Calculations on BiSbTe in Pnma, orthorhombic with r2SCAN+rVV10 yield a magnetic moment of 0.00 μB per atom.

With r2SCAN, at 300 K with vibrations, we obtain for Sc₂Fe₃Ir intermetallic in R-3m, rhombohedral a volume at 300 K with vibrations by r2SCAN of 15.41 Å³ per atom.

Calculations on Y₂RuZn₄ intermetallic in P4/nmm, tetragonal with r2SCAN yield a density of 7.12 g/cm³, an energy above competing phases of -30 meV/atom, a cohesive energy of 3.35 eV/atom and a states at Fermi level of 0.13 per eV per atom.

Calculations on HfZrN2 in R-3m with revTPSS yield a density of 10.48 g/cm³ and a states at Fermi level of 0.32 per eV per atom.

With r2SCAN+rVV10, we obtain for monoclinic ferric arsenate a shear modulus of 39 GPa and a Young's modulus of 102 GPa.

With r2SCAN, we obtain for lanthanum indium silicide (La₂InSi₂) in Pbam, orthorhombic a magnetic moment of 0.00 μB per atom.

Calculations on the (100) surface of zinc beryllium oxide (Zn₂BeO₃) in Imm2, orthorhombic with r2SCAN yield a surface energy of 1.04 J/m².

In experiments on Cu2ZnSiS4 (Pmn21), the density is 3.968 g/cm³ (wurtz-stannite, 300 K, X-ray). Calculations on wurtz-stannite copper zinc silicon sulfide with r2SCAN+rVV10 yield a density of 4.09 g/cm³, an energy above competing phases of -17 meV/atom and a cohesive energy of 4.05 eV/atom.

Calculations on TiWNi₆ intermetallic in P4/mmm, tetragonal with r2SCAN yield a density of 10.51 g/cm³, an energy above competing phases of 23 meV/atom, a cohesive energy of 5.32 eV/atom and a states at Fermi level of 0.48 per eV per atom.

With HSE06, we obtain for zinc triflate (ZnC₂S₂O₆F₆) in R-3, rhombohedral a computed least direct gap of 8.33 eV.

Calculations on MnCu4Sn in F-43m with r2SCAN yield a volume of 13.8 Å³ per atom.

With r2SCAN+rVV10, we obtain for Ge₃Te₂S in P-3m1, trigonal a formation energy of -0.04 eV per atom.

Calculations on magnesium hafnium bromide (MgHfBr₆) in P-31c, trigonal with r2SCAN+rVV10 yield a volume of 29.6 Å³ per atom.

Calculations on indium gallium oxide (In₂Ga₄O₉) in P-3c1, trigonal with r2SCAN yield a volume of 10.6 Å³ per atom.

Calculations on a Ga self-interstitial (Gaᵢ) in strontium gallium oxide (Sr₂Ga₂O₅) in Pbca, orthorhombic with a hydrogen-like model (on r2SCAN's band mass) (remark: a hydrogen-like estimate) yield a defect's donor level, below the conduction-band bottom of 0.04 eV.

Calculations on Rb₂SiTe₅ in I4/mcm, tetragonal with the study of doping limits (r2SCAN, against HSE06's band edges) yield a n-type doping limit below the conduction-band bottom of 0.756 eV.

With HSE06, we obtain for potassium hexafluorohafnate (K₂HfF₆) in Fm-3m, cubic a computed band gap of 9.32 eV.

With the study of adsorption in HSE06 (starting from r2SCAN+rVV10's structures), we obtain for the (100) surface of stibnite Sb2S3 in Pnma (slab: large) an adsorption energy of CO by HSE06 of -0.01 eV.

With r2SCAN, we obtain for copper tantalum oxide (CuTaO₃) in C2/m, monoclinic an electrons' distance to the next band at their edge of 0.56 eV, a holes' least distance to the next band, among the states near their edge of 0.00 eV, a hole mass in the lightest direction of 14.13 mₑ, a hole mass in the heaviest direction of 36.64 mₑ, a distance from the holes' edge to the other spin's of 0.00 eV and a holes' distance to the next band at their edge of 0.31 eV.

Calculations on a Na interstitial defect (Naᵢ) in barium zirconium telluride (BaZrTe₃) in Pnma, orthorhombic with the study of a defect (r2SCAN, against HSE06's band edges) yield a defect's formation energy in mid-gap, under the growth that favours it of 1.08 eV and a mid-gap cost of interstitial Na from its element of -0.36 eV.

With r2SCAN+rVV10, we obtain for the (01-18) surface of Sc3SbTe2 in R-3m a surface energy of 0.88 J/m².

Calculations on the (221) surface of Rh₃Ir intermetallic in Pm-3m, cubic with r2SCAN yield a surface energy of 2.61 J/m².

Calculations on SiAs₄Te₈ in F-43m, cubic with r2SCAN+rVV10 yield an energy of the cheapest swap of two unlike atoms of 0.66 eV.

With r2SCAN, we obtain for hafnium niobium carbide (HfNbC) in Pmn2₁, orthorhombic a formation energy of -0.63 eV per atom.